Cd2SSe [P3m1], +2.4% biaxial strain in the (10-10) plane, other dimensions held | Stillinger-Weber (force field) | total energy per atom referenced to zero strain: 12.68 meV atom⁻¹ | average of the two in-plane principal stresses (tension taken as positive): 3.096 GPa